A neutral As vacancy (site 3 of 3) in La2AgCu3As4 (P-4m2) (30-atom cell) was studied in r²SCAN, where its average DOS within approximately ±0.4 eV of the Fermi level equals 0.268 states/eV per atom.
Within GFN1-xTB (tight binding), cubic ordered PtSe₀.₇₅S₀.₂₅ (Pm3̄m) (remark: doubtful: the cell and its end members may not have kept one structure) is found to have an excess enthalpy over a mechanical mixture of Fm3̄m PtS and Fm3̄m PtSe of 6.209 meV atom⁻¹.
a (010)-oriented orthorhombic TiMo surface (Pmmn) (11.0 Å thick) was studied in HSE06, where its computed Eg equals 0.00 eV.
Within HSE06, hexagonal Ti₂NAs (P6₃/mmc) is found to have an average DOS within approximately ±0.4 eV of the Fermi level of 0.269 states/eV per atom.
The (110) surface of SnGe3 (I-42d) (10.4 Å film, hydrogen-capped) was studied in r²SCAN, where its z_max − z_min of the non-H nuclei in the slab equals 8.421 Å and its d_min (non-H atoms only) equals 2.431 Å.
Within rev-vdW-DF2, monoclinic Po₆Bi₂As₄Se₃ (C2/m) is found to have an atomic volume of 30.5 Å³/atom.
Within HISS+SOC, a (110)-oriented monoclinic Pb₃S₂I₂ surface (C2/m) (12.3 Å thick) is found to have an ionization potential (IP) of 6.09 eV.
Within HSE06, a (100)-oriented orthorhombic V₂WCr₃ surface (Cmmm) (8.3 Å thick) is found to have a computed Eg of 0.00 eV.